Ga2Fe2S5 in P-3m1, +2.4% uniaxial strain along [11-20], other dimensions held | r2SCAN+rVV10 (remark: not the ground state) | net spin moment 0.9 μ_B/atom
Sc4NbV3Si4 in I-42m | GGA-PBEsol | net spin moment 0.1 μ_B/atom
AlCo2Si in P4/mmm | HSE06 hybrid DFT | net spin moment 0.3 μ_B/atom
Co4Fe in R-3m, on the lattice of IrCo4 | HSE06 hybrid DFT | net spin moment 2.2 μ_B/atom [lab value: unstrained Fe0.2Co0.8 (alloy): saturation moment per atom 1.95 μB]
Zr2CoIr3In2 in C222, +3% biaxial strain in the (010) plane | HSE06 hybrid DFT | net spin moment 0.2 μ_B/atom
MnNiCaGe2 in I-4m2 | HSE06 hybrid DFT | net spin moment 0.8 μ_B/atom
CrBa2SbO6 in Fm-3m, +0.75% biaxial strain in the (111) plane | TASK | net spin moment 0.3 μ_B/atom
Ag2Ti in Cmmm | GGA-PBEsol | net spin moment 0.5 μ_B/atom
VZn2O4 in Fd-3m | r2SCAN+D3(BJ)-ATM | net spin moment 0.1 μ_B/atom
L12 Ni3Mn in Pm-3m | GGA-PBEsol | net spin moment 1.1 μ_B/atom [lab value: saturation moment per atom 1.1 μB (Cu3Au type, 0 K, ordered)]
ZnMnS2 in P-4m2 | r2SCAN+rVV10 | net spin moment 0.0 μ_B/atom
ZrCrAu8 in P4/m, on the lattice of ZrTiAu8 | r2SCAN meta-GGA | net spin moment 0.4 μ_B/atom
CuSrO6I in P312 | r2SCAN meta-GGA (remark: doubtful: two programs disagree under PBEsol) | net spin moment 0.2 μ_B/atom
MgSc3Co2 in P4/mmm | PBEsol+SOC | net spin moment 0.1 μ_B/atom
CoAu2CuSn2 in Immm, -1.5% uniaxial strain along [100] | GGA-PBEsol (remark: not the ground state) | net spin moment 0.1 μ_B/atom
Ti2VS3Se3 in P3m1 | TASK | net spin moment 0.1 μ_B/atom
TaCo5 in Cmmm, on the lattice of TaRh5 | optB88-vdW | net spin moment 1.0 μ_B/atom
AlNiCuMg in F-43m, on the lattice of MgPtNiAl | r2SCAN meta-GGA | net spin moment 0.0 μ_B/atom
PtCo2Ti in P4/mmm, -2.25% biaxial strain in the (001) plane | r2SCAN+rVV10 (remark: doubtful) | net spin moment 0.5 μ_B/atom
Sc4HfTaCo6 in I4/mmm | r2SCAN meta-GGA | net spin moment 0.3 μ_B/atom
Mn2CuAs2O8 in P-1 | r2SCAN meta-GGA | net spin moment 0.8 μ_B/atom
CuMnNi2 in C2/c | HISS (remark: not the ground state) | net spin moment 1.6 μ_B/atom
Au4MnHf in P4/mmm, at 8 GPa | GGA-PBEsol | net spin moment 0.7 μ_B/atom
CoLuF6 in R-3 | PBEsol+U | net spin moment 0.5 μ_B/atom